With WC, we obtain for Ge2MgPdSr (I-4m2) (under +4.5% shear between [100] and [001]) an average DOS within approximately ±0.2 eV of the Fermi level of 0.339 states/eV per atom.

With TM, we obtain for Au2BaSn2 (P21/m) (remark: doubtful) an average DOS within approximately ±0.2 eV of the Fermi level of 0.488 states/eV per atom.

Calculations on Zr4In3 (P6/mmm) with DFT-PBEsol yield an average DOS within approximately ±0.2 eV of the Fermi level of 0.408 states/eV per atom, a modulus of rigidity (Hill average) of 75.34 GPa, a VRH Young's modulus of 183.4 GPa, a c11 of 214.3 GPa, a c12 of 53.53 GPa and a c13 of 54.61 GPa.

With DFT-PBEsol, we obtain for HfN4NbZr2 (I4/mmm) an average DOS within approximately ±0.2 eV of the Fermi level of 0.378 states/eV per atom.